{"formula": "21R-SiC", "sg": "R3m", "case": "B substituting for Si (site 3 of 7), 4.76% B", "expt.": "undoped SiC (21R, R3m): band gap 2.86 eV (4.2 K, indirect, exciton gap (exciton binding energy not added))", "xc": "GFN1-xTB (tight binding)", "calculated widest band gap in the vicinity of the Fermi level [eV]": 1.970, "calculated energy separation between the highest filled and lowest empty states [eV]": 0.000}
{"formula": "Re2RuPtSi2", "sg": "Pmn21", "case": "(100) surface, 3.9 Å film", "xc": "PBEsol", "average distance from each atom to its closest neighbor [angstrom]": 2.393, "slab thickness d between the centres of the outermost atoms [angstrom]": 2.875, "shortest interatomic distance [angstrom]": 2.310}